Calculated properties

| Formula | Symmetry | Case | Theory | Remark | Result |
|---|---|---|---|---|---|
| polar orthorhombic HfO2 | Pca21 | La_Hf defect, M_tot = 3 μ_B at q = +2, M_tot = 2 μ_B at q = +1 | DFT-HSE06 | the same atoms are lower as another defect; the spin is unsure; such values missed their lab check | effective phonon energy (charge +2, along the +2/+1 configuration coordinate) 28 meV; relaxation energy (charge +1, from the geometry of charge +2) 1.50 eV; Huang Rhys factor (charge +1, from the geometry of charge +2) 43; effective phonon energy (charge +1, along the +2/+1 configuration coordinate) 31 meV; emission width at 0 K (electron capture at charge +2) 0.61 eV |
| (101)-oriented alpha-cristobalite SiO2 with 4.9 Q3 Si-OH surface sites per nm² | - | band of the Hf-O stretch of OH bonded to Hf (mixed with the bend of OH bonded to Hf; the lower in wavenumber of 2 such; 2 modes per cell) at the reacting site before the step Hf-O-H* + HfCl4 → Hf-O-HfCl3* + HCl (earlier: HfCl4 binds at O-H and loses Cl as HCl, then H2O replaces the grafted group's Cl with OH, releasing HCl (three times)), 1.6 nm² surface cell | r2SCAN+rVV10 | such values missed their lab check in r2SCAN+rVV10 | harmonic wavenumber (intensity-weighted mean) 546 cm-1; harmonic wavenumber with D in place of H 497 cm-1 |